We ran r2SCAN+SOC on a neutral zinc antisite on the platinum site (Zn_Pt) in tetragonal Pt2PdZn4 (No. 139) (28 atoms per supercell) and found that its D(E) averaged from about 0.4 eV below to about 0.4 eV above EF is 0.278 states/eV per atom.